Computed values

[r²SCAN, against HSE06's band edges] perovskite calcium titanate (space group Pnma, no. 62), H_i: E_f(H_i⁺) at the VBM referenced to H2(g) = -1.76 eV
[r²SCAN, against HSE06's band edges] SnGe2O6 (space group C2/c, no. 15), H_i: E_f(H_i⁺) at the VBM referenced to H2(g) = -2.56 eV